Within LC-ωPBE-D3(BJ)/SMD//B3LYP-D4 with no outer waters and a literature proton hydration energy, [V(H2O)6]³⁺(aq) ⇌ [V(OH)(H2O)5]²⁺(aq) + H⁺(aq) (remark: the same calculation in ωB97M-V/SMD missed its lab check; the method's mean absolute error on like measurements is 4.1 log units) is found to have a −log₁₀ K_a (T = 25 °C) of -5.0.

Within PBE0-D3(BJ)/SMD//B3LYP-D4 with 12 explicit outer waters, the aqueous equilibrium [Rh(OH)2(H2O)4]⁺ ⇌ [Rh(OH)3(H2O)3] + H⁺ (remark: the same calculation in ωB97M-V/SMD missed its lab check; the method's mean absolute error on like measurements is 2.2 log units) is found to have a −log₁₀ K_a (T = 25 °C) of 4.1.

the formation of neutral [Zn(C2H3O2)(OH)(H2O)3] plus H2O and H⁺ from the [Zn(C2H3O2)(H2O)5]⁺ cation in water (ligand, in any protonation state: acetate) was studied in LC-ωPBE-D3(BJ)/SMD//B3LYP-D4 with no outer waters and a literature proton hydration energy (remark: the same calculation in ωB97M-V/SMD missed its lab check; the method's mean absolute error on like measurements is 4.1 log units), where its −log₁₀ K_a (T = 25 °C) equals 9.8.

the aqueous equilibrium [Hf(H3SiO4)(OH)3(H2O)2] ⇌ [Hf(H3SiO4)(OH)4(H2O)]⁻ + H⁺ (ligand, in any protonation state: silicate) was studied in ωB97M-V/SMD//B3LYP-D4 with no outer waters and a literature proton hydration energy (remark: this method missed its lab check; the method's mean absolute error on like measurements is 4.1 log units), where its −log₁₀ K_a (T = 25 °C) equals 5.6 and its standard-state reaction Gibbs free energy (25 °C) equals 32.1 kJ/mol.

Within r2SCAN-D4/SMD//B3LYP-D4 with 12 explicit outer waters, the dissociation of [Sb(OH)(H2O)4]²⁺ into [Sb(OH)2(H2O)2]⁺, H2O and H⁺ in water (remark: the same calculation in ωB97M-V/SMD missed its lab check; the method's mean absolute error on like measurements is 2.6 log units) is found to have a −log₁₀ K_a (T = 25 °C) of -4.8.

the aqueous equilibrium [Zr(HPO4)(OH)2(H2O)3] ⇌ [Zr(HPO4)(OH)3(H2O)2]⁻ + H⁺ (ligand, in any protonation state: phosphate) was studied in PBE0-D3(BJ)/SMD//B3LYP-D4 with 12 explicit outer waters (remark: the same calculation in ωB97M-V/SMD missed its lab check; the method's mean absolute error on like measurements is 2.2 log units), where its −log₁₀ K_a (T = 25 °C) equals 2.7.

the aqueous equilibrium [W(OH)4(H2O)2] ⇌ [W(OH)5(H2O)]⁻ + H⁺ was studied in ωB97M-V/SMD//B3LYP-D4 with no outer waters and a literature proton hydration energy (remark: this method missed its lab check; the method's mean absolute error on like measurements is 4.1 log units), where its −log₁₀ K_a (T = 25 °C) equals 8.1 and its standard-state reaction Gibbs free energy (25 °C) equals 46.0 kJ/mol.

Within LC-ωPBE-D3(BJ)/SMD//B3LYP-D4 with no outer waters and a literature proton hydration energy, the dissociation of aqueous [As(H2PO4)(OH)2] into H⁺ and [As(HPO4)(OH)2]⁻ (ligand, in any protonation state: phosphate) (remark: the same calculation in ωB97M-V/SMD missed its lab check; the method's mean absolute error on like measurements is 4.1 log units) is found to have a −log₁₀ K_a (T = 25 °C) of 2.4.